Simulation summary

monoclinic Al₅In₄Be₄LiSi₆N₂₀ (space group Pc, No. 7) by G0W0@r2SCAN, before the exciton → calculated fundamental gap from G0W0 without electron–hole interaction 4.95 eV
K3VO4 (space group I-42m) by G0W0@r2SCAN, before the exciton → calculated fundamental gap from G0W0 without electron–hole interaction 6.67 eV
monoclinic CaBeC₂O₆ (space group Pc, No. 7) by G0W0@r2SCAN, before the exciton → calculated fundamental gap from G0W0 without electron–hole interaction 8.92 eV
stibiocolumbite (NbSbO₄) by G0W0@r2SCAN, before the exciton → calculated fundamental gap from G0W0 without electron–hole interaction 4.17 eV
tetragonal GaInLi₂Se₄ (space group I4̄, No. 82) by G0W0@r2SCAN, before the exciton → calculated fundamental gap from G0W0 without electron–hole interaction 3.43 eV
orthorhombic NbSnO₃F (space group Pna2₁, No. 33) by G0W0@r2SCAN, before the exciton → calculated fundamental gap from G0W0 without electron–hole interaction 4.99 eV
monoclinic C₁₀N₂SeF₆ (space group P2₁, No. 4) by G0W0@r2SCAN, before the exciton → calculated fundamental gap from G0W0 without electron–hole interaction 3.83 eV
trigonal Cs₃Sb₂Br₆Cl₃ (space group P3̄m1, No. 164) by G0W0@r2SCAN, before the exciton → calculated fundamental gap from G0W0 without electron–hole interaction 3.40 eV
K2Ba3Pd4O8 (space group Pm) by G0W0@r2SCAN, before the exciton → calculated fundamental gap from G0W0 without electron–hole interaction 3.45 eV
β-diboron trioxide by G0W0@r2SCAN, before the exciton → calculated fundamental gap from G0W0 without electron–hole interaction 12.26 eV
monoclinic SrSiF₆·2H₂O (space group C2/m, No. 12) by G0W0@r2SCAN, before the exciton → calculated fundamental gap from G0W0 without electron–hole interaction 10.70 eV
monoclinic C₂₀H₁₈O₂N₄ (space group C2/m, No. 12) by G0W0@r2SCAN, before the exciton → calculated fundamental gap from G0W0 without electron–hole interaction 2.40 eV
SrB4O7 (space group C2) by G0W0@r2SCAN, before the exciton → calculated fundamental gap from G0W0 without electron–hole interaction 10.68 eV
HgCrO4 (space group Cmcm) by G0W0@r2SCAN, before the exciton → calculated fundamental gap from G0W0 without electron–hole interaction 2.98 eV
Sr3V2O8 (space group R-3m) by G0W0@r2SCAN, before the exciton → calculated fundamental gap from G0W0 without electron–hole interaction 6.15 eV
akimotoite (magnesium metasilicate) (space group R3̄, No. 148) by G0W0@r2SCAN, before the exciton → calculated fundamental gap from G0W0 without electron–hole interaction 9.70 eV